Computed values

compound; symmetry; case; functional; remark; work function [eV]
Ni2RhFe; I4/mmm, no. 139; (100) face, 5.3 Å film; HSE12s; doubtful; 4.3